We ran DD-RSH-CAM on a rhodium-for-silicon substitution (Rh_Si) in α-N₄Si₃ (P31c) (Wyckoff 6c, CN = 4 (N), d_avg = 1.74 Å) and found that its luminescence band width at 300 K for capture of a hole by the defect with charge -2 is 0.71 eV.
We ran harmonic transition-state theory on r2SCAN+rVV10//rev-vdW-DF2 on the reaction SiCl2I* → SiClI* + Cl* on Si-terminated C49-TiSi2(021) (axes a < c < b) (remark: the same calculation in rev-vdW-DF2 missed its lab check on barriers; the surface itself rearranges; a bond is so stretched that an adsorbate may be little more than its pieces; the barrier may be far too high, as the path may not begin at the reactant's lowest pose) and found that its lg(k_fwd/s⁻¹) at 200 °C is 6.3, its lg(k_fwd/s⁻¹) at 300 °C is 7.5 and its lg(k_fwd/s⁻¹) at 400 °C is 8.3.
We ran r2SCAN meta-GGA on phosphorus trapped by the aluminum vacancy in tetragonal AlTi (P4/mmm) (P coordination: 8 Ti + 4 Al, vacancy E_f included, P ref.: PH₃ with H₂ evolved, Al ref.: pure element) (remark: not checked against measurements; run without spin, though r2SCAN would give the crystal moments) and found that its E_sol (no ZPE) is -0.49 eV and its E_sol (with ZPE) is -0.70 eV.
We ran transition-state theory on rev-vdW-DF2//r2SCAN+rVV10 on the reaction Ru(tmm)(CO)3 → Ru(tmm)(CO)2* + CO (Ru(tmm)(CO)3 = tricarbonyl(trimethylenemethane)ruthenium) at a full inhibitor layer of butanethiol (bound by BuSH + OH* → C4H9S* + H2O; 3.0 per nm²) on hydroxylated ZrO₂(-111) in the monoclinic phase, with 4.5 bridging OH/nm² (in-plane cell area 1.33 nm², pressure of the gas 10 Pa) (remark: not checked against measurements; a spectator ligand has slipped on or left its metal; an unconfirmed saddle; the separated products may be too high; with estimated vibrations) and found that its log10(net TOF / s⁻¹) at 150 °C, without competing reactions is -16.9, its log10(net TOF / s⁻¹) at 250 °C, without competing reactions is -13.7 and its log10(net TOF / s⁻¹) at 350 °C, without competing reactions is -11.6.
When a vacancy–fluorine defect pair (Vac_Zr–F_O) in monoclinic HfO₄Zr (Pc) (polar orthorhombic phase, Hf and Zr in alternate (001) planes, charge -1, on the O site with 2 Hf at 2.04 to 2.13 Å and 1 Zr at 2.17 Å, atom: F with 2 Hf at 2.06 to 2.13 Å and 3 O at 2.61 to 2.66 Å, part of the defect) is calculated with HSE06 ΔSCF on r2SCAN geometries (remark: such values missed their lab check, which had only other elements), the F 1s core-level binding energy shift relative to substitutional F on the O site in charge state +1 is -1.08 eV.
When the GeHF₂-GeH₃ + F⁻ reaction in water (Ge-Ge cleavage, Ge cluster model) (microsolvated by 3 extra waters, 1 mol/L etchant, associative route) is calculated with PBE0-D3(BJ)/SMD//B3LYP-D4 (remark: this method missed its lab check; the change with temperature is unreliable; B3LYP-D4 and ωB97M-V disagree, so the saddle may be misplaced; ωB97M-V's barriers for Ge and SiGe are far above those from measured etch rates), the decadic logarithm of the Eyring–Polanyi rate per bond in s⁻¹ at 80 °C with etchant at 1 mol dm⁻³ is -8.0.
We ran r2SCAN with semicore states on an In atom (bonded to 5 O at 2.08 to 2.25 Å) in amorphous mixed oxide of indium, gallium and zinc in the atomic proportions 3:1:1 (undefected host, quenched structure no. 4) (remark: such values missed their lab check, which had only other elements; a learned potential made the glass) and found that its ¹¹⁵In quadrupolar coupling constant C_Q is 336 MHz.
We ran rev-vdW-DF2 on the transition state for diffusion of H into the stepped Ru(10-15) surface (1.0 H atoms/nm², between its most stable site up to 2.15 Å deep and that 2.15 to 4.3 Å deep) and found that its lower of the two H vibrational frequencies perpendicular to the path (host atoms fixed) is 1471 cm^-1 and its frozen-host vibration frequency of the hydrogen atom for the harder of its two modes transverse to the path is 1754 cm^-1.
When a silicon dangling bond with two O back-bonds and one Si back-bond near the SiO₂/Si(001) interface (model no. 2) (0.9 Å into the amorphous SiO2 from interface 1, total charge 0, reaction: Si• + HCl → Si-Cl + H) is calculated with r2SCAN+rVV10 (remark: one path at one site in one model; not checked against measurements), the energy difference between final and initial states, E_f − E_i is 0.21 eV.
When a C atom (in C5H13AlO; bonded to 3 H and C; one of 2 alike) of reacted AlMe2(OiPr) (inserted into a surface Si-Si bond) on dimerized Si(100) (2×1) with a monolayer of H, one on each dimer atom (coverage = 0.85/nm2) is calculated with HSE06 ΔSCF on r2SCAN+rVV10 geometries (remark: its lab check passed, but had no case like this; other products may be lower), the C 1s XPS binding energy referred to the vacuum level of the surface before adsorption and calibrated to a single measured peak is 289.91 eV.
We ran r2SCAN on HSE06 geometries on an oxygen–carbon defect pair (Oᵢ–C_Al) in corundum (Al₂O₃) (charge 0, spin 1/2, about C1 symmetry, nucleus: O with 1 C at 1.32 Å and 2 Al at 1.93 to 1.98 Å, 3.45 Å from the atom with the most spin) (remark: this charge is never the stable one; the sign means little, as η is near 1) and found that its oxygen-17 quadrupole coupling constant (QCC) is 7.95 MHz.
When gaseous SiCl2(PH3)⁻ (doublet, in loosely held pieces, anion of: dichloro(phosphine)silicon) is calculated with ωB97X-D3(BJ), the Hirshfeld charge of the silicon atom is -0.21 e, the partial charge per Cl atom (Hirshfeld) is -0.33 e, the Hirshfeld spin population on the Si atom is 0.75 and the Hirshfeld spin on each Cl is 0.08.